Relaxed structures from a DFT study of a neutral Te atom on Si's site in clean Si(001)-2×1, strained by +3.0% in its plane

They can include metastable forms and reference structures, such as a clean host or a free molecule. Learned potentials proposed many of the starting structures, and made any amorphous part.

A slab (H32Si223Te), relaxed in r2SCAN+rVV10 with the first 64 atoms held:
256
Lattice="15.836 0 0 0 15.836 0 0 0 30" pbc="T T F"
H 1.154 1.98 6
H 2.805 1.98 6
H 5.113 1.98 6
H 6.764 1.98 6
H 9.072 1.98 6
H 10.723 1.98 6
H 13.031 1.98 6
H 14.682 1.98 6
H 1.154 5.939 6
H 2.805 5.939 6
H 5.113 5.939 6
H 6.764 5.939 6
H 9.072 5.939 6
H 10.723 5.939 6
H 13.031 5.939 6
H 14.682 5.939 6
H 1.154 9.898 6
H 2.805 9.898 6
H 5.113 9.898 6
H 6.764 9.898 6
H 9.072 9.898 6
H 10.723 9.898 6
H 13.031 9.898 6
H 14.682 9.898 6
H 1.154 13.857 6
H 2.805 13.857 6
H 5.113 13.857 6
H 6.764 13.857 6
H 9.072 13.857 6
H 10.723 13.857 6
H 13.031 13.857 6
H 14.682 13.857 6
Si 0 1.98 6.942
Si 3.959 1.98 6.942
Si 7.918 1.98 6.942
Si 11.877 1.98 6.942
Si 0 5.939 6.942
Si 3.959 5.939 6.942
Si 7.918 5.939 6.942
Si 11.877 5.939 6.942
Si 0 9.898 6.942
Si 3.959 9.898 6.942
Si 7.918 9.898 6.942
Si 11.877 9.898 6.942
Si 0 13.857 6.942
Si 3.959 13.857 6.942
Si 7.918 13.857 6.942
Si 11.877 13.857 6.942
Si 0 0 8.273
Si 3.959 0 8.273
Si 7.918 0 8.273
Si 11.877 0 8.273
Si 0 3.959 8.273
Si 3.959 3.959 8.273
Si 7.918 3.959 8.273
Si 11.877 3.959 8.273
Si 0 7.918 8.273
Si 3.959 7.918 8.273
Si 7.918 7.918 8.273
Si 11.877 7.918 8.273
Si 0 11.877 8.273
Si 3.959 11.877 8.273
Si 7.918 11.877 8.273
Si 11.877 11.877 8.273
Si 1.98 0 9.598
Si 5.938 0 9.604
Si 9.899 0 9.597
Si 13.857 0 9.606
Si 5.936 3.94 9.598
Si 9.9 3.94 9.59
Si 1.979 3.956 9.599
Si 13.857 3.955 9.607
Si 1.98 7.918 9.601
Si 5.942 7.919 9.601
Si 9.895 7.918 9.594
Si 13.856 7.918 9.609
Si 1.979 11.881 9.599
Si 5.936 11.896 9.597
Si 9.899 11.896 9.59
Si 13.857 11.88 9.607
Si 1.977 1.977 10.926
Si 5.934 1.973 10.946
Si 9.903 1.973 10.932
Si 13.86 1.977 10.94
Si 1.972 5.936 10.922
Si 5.898 5.926 10.915
Si 9.938 5.926 10.9
Si 13.864 5.936 10.937
Si 1.972 9.9 10.922
Si 5.897 9.911 10.913
Si 9.937 9.91 10.901
Si 13.864 9.899 10.937
Si 1.977 13.859 10.926
Si 5.934 13.863 10.946
Si 9.903 13.863 10.932
Si 13.86 13.859 10.94
Si 7.926 5.697 12.118
Si 7.923 10.138 12.119
Si 0.009 1.977 12.265
Si 3.946 1.974 12.264
Si 7.927 1.951 12.258
Si 11.875 1.974 12.265
Si 0.009 5.934 12.268
Si 3.934 5.924 12.27
Si 11.884 5.925 12.271
Si 0.008 9.901 12.268
Si 3.935 9.913 12.27
Si 11.884 9.912 12.271
Si 0.009 13.859 12.265
Si 3.945 13.863 12.264
Si 7.927 13.884 12.258
Si 11.874 13.863 12.264
Si 0.009 0 13.598
Si 3.941 0 13.599
Si 7.927 -0.001 13.61
Si 11.867 0 13.599
Si 3.94 3.948 13.6
Si 7.934 3.891 13.627
Si 11.88 3.948 13.6
Si 0.016 3.954 13.594
Si 0.01 7.918 13.59
Si 3.881 7.919 13.573
Te 7.93 7.918 13.6
Si 11.924 7.918 13.575
Si 0.015 11.881 13.594
Si 3.94 11.889 13.6
Si 7.933 11.944 13.628
Si 11.88 11.89 13.6
Si 5.929 0 14.903
Si 13.855 0 14.903
Si 5.929 3.942 14.903
Si 13.869 3.953 14.906
Si 13.879 7.918 14.917
Si 5.928 11.894 14.904
Si 13.869 11.883 14.906
Si 1.974 0 14.957
Si 9.901 0 14.957
Si 9.918 3.943 14.959
Si 1.977 3.953 14.959
Si 1.95 7.918 14.971
Si 1.977 11.883 14.959
Si 9.918 11.894 14.958
Si 5.7 7.92 15.068
Si 10.134 7.916 15.126
Si 5.936 1.971 16.231
Si 13.86 1.976 16.224
Si 13.865 5.931 16.223
Si 13.864 9.905 16.223
Si 5.935 13.866 16.231
Si 13.86 13.86 16.224
Si 1.978 1.975 16.302
Si 9.902 1.97 16.309
Si 1.975 5.931 16.3
Si 5.929 5.893 16.259
Si 9.912 5.891 16.34
Si 1.974 9.904 16.3
Si 5.929 9.945 16.26
Si 9.912 9.943 16.339
Si 1.978 13.86 16.301
Si 9.902 13.866 16.309
Si 3.996 1.978 17.594
Si 7.878 1.977 17.591
Si 11.925 1.977 17.594
Si 15.796 1.977 17.593
Si 3.98 5.93 17.612
Si 7.879 5.942 17.609
Si 11.944 5.928 17.613
Si 15.797 5.937 17.598
Si 3.979 9.906 17.613
Si 7.879 9.894 17.609
Si 11.943 9.907 17.612
Si 15.796 9.899 17.598
Si 3.996 13.858 17.595
Si 7.878 13.86 17.591
Si 11.925 13.858 17.595
Si 15.796 13.86 17.593
Si 4.033 -0.001 18.923
Si 7.888 0 18.925
Si 11.954 0 18.923
Si 15.807 0 18.925
Si 3.985 3.948 18.936
Si 11.916 3.947 18.937
Si 7.846 3.952 18.924
Si 15.763 3.955 18.922
Si 4.033 7.918 18.926
Si 7.889 7.918 18.938
Si 11.956 7.917 18.927
Si 15.807 7.919 18.924
Si 3.985 11.888 18.937
Si 7.846 11.885 18.924
Si 11.915 11.888 18.937
Si 15.763 11.882 18.921
Si 2.008 0.001 20.132
Si 9.928 0 20.13
Si 1.946 3.957 20.139
Si 9.872 3.959 20.134
Si 2.007 7.919 20.135
Si 9.932 7.918 20.138
Si 1.946 11.882 20.139
Si 9.871 11.878 20.134
Si 5.966 -0.001 20.369
Si 13.887 -0.001 20.371
Si 5.912 3.958 20.373
Si 13.838 3.956 20.377
Si 5.963 7.918 20.376
Si 13.889 7.918 20.375
Si 5.912 11.878 20.373
Si 13.838 11.88 20.377
Si 1.979 1.977 21.42
Si 9.898 1.977 21.416
Si 1.981 5.939 21.418
Si 9.9 5.937 21.419
Si 1.981 9.9 21.418
Si 9.9 9.9 21.418
Si 1.978 13.863 21.421
Si 9.897 13.859 21.417
Si 5.941 1.977 21.746
Si 13.862 1.976 21.75
Si 5.939 5.937 21.748
Si 13.86 5.938 21.748
Si 5.939 9.899 21.748
Si 13.86 9.898 21.749
Si 5.941 13.858 21.745
Si 13.861 13.859 21.749
Si 3.831 1.886 22.931
Si 11.749 1.888 22.927
Si 0.133 2.068 22.935
Si 8.05 2.071 22.93
Si 0.133 5.847 22.933
Si 8.05 5.847 22.93
Si 3.83 6.031 22.932
Si 11.751 6.03 22.932
Si 3.83 9.805 22.932
Si 11.75 9.806 22.932
Si 0.133 9.988 22.934
Si 8.05 9.989 22.93
Si 0.132 13.767 22.937
Si 8.048 13.764 22.93
Si 3.831 13.949 22.929
Si 11.749 13.947 22.927
Si 1.008 -0.001 23.631
Si 8.92 -0.001 23.624
Si 2.96 3.959 23.624
Si 10.876 3.96 23.621
Si 1.008 7.917 23.627
Si 8.924 7.917 23.622
Si 2.96 11.877 23.625
Si 10.875 11.877 23.621
Si 3.234 -0.001 24.281
Si 11.144 0 24.269
Si 0.736 3.958 24.277
Si 8.651 3.958 24.275
Si 3.233 7.918 24.283
Si 11.148 7.918 24.278
Si 0.736 11.876 24.279
Si 8.651 11.876 24.276

A slab (H32Si223Te, net moment 0.3 μB), relaxed in r2SCAN+rVV10 with the first 64 atoms held:
256
Lattice="15.836 0 0 0 15.836 0 0 0 30" pbc="T T F"
H 1.154 1.98 6
H 2.805 1.98 6
H 5.113 1.98 6
H 6.764 1.98 6
H 9.072 1.98 6
H 10.723 1.98 6
H 13.031 1.98 6
H 14.682 1.98 6
H 1.154 5.939 6
H 2.805 5.939 6
H 5.113 5.939 6
H 6.764 5.939 6
H 9.072 5.939 6
H 10.723 5.939 6
H 13.031 5.939 6
H 14.682 5.939 6
H 1.154 9.898 6
H 2.805 9.898 6
H 5.113 9.898 6
H 6.764 9.898 6
H 9.072 9.898 6
H 10.723 9.898 6
H 13.031 9.898 6
H 14.682 9.898 6
H 1.154 13.857 6
H 2.805 13.857 6
H 5.113 13.857 6
H 6.764 13.857 6
H 9.072 13.857 6
H 10.723 13.857 6
H 13.031 13.857 6
H 14.682 13.857 6
Si 0 1.98 6.942
Si 3.959 1.98 6.942
Si 7.918 1.98 6.942
Si 11.877 1.98 6.942
Si 0 5.939 6.942
Si 3.959 5.939 6.942
Si 7.918 5.939 6.942
Si 11.877 5.939 6.942
Si 0 9.898 6.942
Si 3.959 9.898 6.942
Si 7.918 9.898 6.942
Si 11.877 9.898 6.942
Si 0 13.857 6.942
Si 3.959 13.857 6.942
Si 7.918 13.857 6.942
Si 11.877 13.857 6.942
Si 0 0 8.273
Si 3.959 0 8.273
Si 7.918 0 8.273
Si 11.877 0 8.273
Si 0 3.959 8.273
Si 3.959 3.959 8.273
Si 7.918 3.959 8.273
Si 11.877 3.959 8.273
Si 0 7.918 8.273
Si 3.959 7.918 8.273
Si 7.918 7.918 8.273
Si 11.877 7.918 8.273
Si 0 11.877 8.273
Si 3.959 11.877 8.273
Si 7.918 11.877 8.273
Si 11.877 11.877 8.273
Si 1.98 0 9.598
Si 5.938 0 9.605
Si 9.899 0 9.597
Si 13.857 0 9.606
Si 5.936 3.94 9.598
Si 9.9 3.94 9.59
Si 1.979 3.955 9.599
Si 13.857 3.955 9.607
Si 1.98 7.918 9.601
Si 5.942 7.918 9.602
Si 9.894 7.918 9.594
Si 13.856 7.918 9.609
Si 1.979 11.881 9.599
Si 5.936 11.896 9.597
Si 9.9 11.896 9.59
Si 13.856 11.88 9.607
Si 1.977 1.977 10.927
Si 5.934 1.972 10.946
Si 9.903 1.972 10.933
Si 13.86 1.977 10.941
Si 1.972 5.936 10.923
Si 5.897 5.926 10.915
Si 9.938 5.926 10.901
Si 13.864 5.936 10.937
Si 1.972 9.9 10.923
Si 5.897 9.911 10.914
Si 9.937 9.91 10.902
Si 13.863 9.899 10.937
Si 1.977 13.859 10.926
Si 5.934 13.864 10.946
Si 9.902 13.863 10.932
Si 13.859 13.859 10.941
Si 7.926 5.694 12.119
Si 7.924 10.141 12.12
Si 0.009 1.976 12.266
Si 3.946 1.973 12.265
Si 7.926 1.95 12.259
Si 11.875 1.973 12.265
Si 0.009 5.934 12.269
Si 3.934 5.924 12.271
Si 11.884 5.924 12.272
Si 0.008 9.901 12.268
Si 3.935 9.913 12.271
Si 11.884 9.912 12.272
Si 0.009 13.859 12.265
Si 3.945 13.863 12.265
Si 7.926 13.885 12.259
Si 11.874 13.863 12.265
Si 0.009 -0.001 13.599
Si 3.941 0 13.6
Si 7.927 -0.001 13.611
Si 11.867 0 13.601
Si 3.94 3.947 13.601
Si 7.933 3.889 13.629
Si 11.88 3.947 13.601
Si 0.015 3.954 13.595
Si 0.009 7.917 13.591
Si 3.882 7.918 13.574
Te 7.93 7.917 13.597
Si 11.924 7.918 13.576
Si 0.015 11.881 13.595
Si 3.94 11.889 13.601
Si 7.933 11.946 13.629
Si 11.88 11.89 13.601
Si 5.929 0 14.904
Si 13.855 0 14.904
Si 5.928 3.942 14.904
Si 13.869 3.953 14.907
Si 13.879 7.918 14.919
Si 5.928 11.894 14.905
Si 13.868 11.883 14.907
Si 1.974 0 14.957
Si 9.9 -0.001 14.958
Si 9.918 3.942 14.96
Si 1.976 3.953 14.96
Si 1.95 7.918 14.972
Si 1.976 11.882 14.96
Si 9.918 11.894 14.96
Si 5.703 7.919 15.069
Si 10.132 7.916 15.125
Si 5.936 1.97 16.233
Si 13.859 1.975 16.226
Si 13.864 5.931 16.224
Si 13.863 9.905 16.224
Si 5.935 13.866 16.233
Si 13.859 13.86 16.226
Si 1.977 1.975 16.302
Si 9.902 1.97 16.31
Si 1.974 5.931 16.301
Si 5.93 5.892 16.261
Si 9.911 5.891 16.342
Si 1.974 9.904 16.301
Si 5.929 9.944 16.262
Si 9.911 9.944 16.341
Si 1.977 13.86 16.302
Si 9.902 13.866 16.31
Si 3.995 1.977 17.596
Si 7.878 1.977 17.593
Si 11.924 1.977 17.596
Si 15.796 1.976 17.594
Si 3.98 5.929 17.613
Si 7.879 5.942 17.612
Si 11.944 5.928 17.615
Si 15.796 5.937 17.6
Si 3.979 9.906 17.614
Si 7.879 9.895 17.612
Si 11.942 9.906 17.614
Si 15.795 9.899 17.599
Si 3.995 13.858 17.595
Si 7.878 13.86 17.593
Si 11.924 13.858 17.596
Si 15.795 13.86 17.594
Si 4.032 -0.001 18.923
Si 7.888 0 18.927
Si 11.952 -0.001 18.925
Si 15.805 0 18.926
Si 3.986 3.947 18.938
Si 11.916 3.946 18.938
Si 7.848 3.951 18.926
Si 15.763 3.954 18.923
Si 4.032 7.917 18.927
Si 7.888 7.919 18.94
Si 11.953 7.917 18.929
Si 15.805 7.918 18.926
Si 3.985 11.888 18.938
Si 7.847 11.885 18.926
Si 11.914 11.888 18.938
Si 15.763 11.881 18.922
Si 2.007 0 20.133
Si 9.926 0.001 20.134
Si 1.946 3.956 20.141
Si 9.873 3.959 20.138
Si 2.006 7.919 20.136
Si 9.93 7.918 20.142
Si 1.945 11.882 20.139
Si 9.872 11.878 20.139
Si 5.964 -0.001 20.369
Si 13.884 -0.001 20.372
Si 5.914 3.957 20.374
Si 13.838 3.954 20.378
Si 5.962 7.918 20.377
Si 13.886 7.917 20.376
Si 5.913 11.878 20.374
Si 13.838 11.879 20.377
Si 1.979 1.975 21.424
Si 9.898 1.978 21.421
Si 1.98 5.938 21.421
Si 9.899 5.937 21.422
Si 1.981 9.899 21.42
Si 9.899 9.9 21.423
Si 1.978 13.862 21.423
Si 9.896 13.86 21.421
Si 5.942 1.976 21.747
Si 5.94 5.937 21.749
Si 13.858 5.936 21.75
Si 5.94 9.898 21.749
Si 13.857 9.898 21.749
Si 5.941 13.858 21.747
Si 13.858 1.975 21.752
Si 13.857 13.858 21.751
Si 3.832 1.885 22.933
Si 11.748 1.884 22.934
Si 0.131 2.067 22.937
Si 8.05 2.069 22.932
Si 0.131 5.846 22.935
Si 8.05 5.847 22.933
Si 3.83 6.032 22.932
Si 11.748 6.025 22.934
Si 3.83 9.804 22.933
Si 11.749 9.808 22.935
Si 0.131 9.985 22.933
Si 8.049 9.99 22.935
Si 0.129 13.769 22.936
Si 8.049 13.764 22.934
Si 11.746 13.948 22.933
Si 3.831 13.95 22.932
Si 1.009 -0.001 23.634
Si 2.961 3.957 23.624
Si 10.875 3.955 23.622
Si 1.009 7.915 23.627
Si 8.92 7.919 23.622
Si 2.964 11.878 23.627
Si 10.873 11.877 23.62
Si 8.923 15.834 23.621
Si 3.238 -0.001 24.289
Si 0.736 3.957 24.278
Si 8.647 3.957 24.283
Si 3.235 7.917 24.288
Si 11.147 7.917 24.28
Si 0.738 11.876 24.268
Si 8.646 11.877 24.289
Si 11.15 15.834 24.288
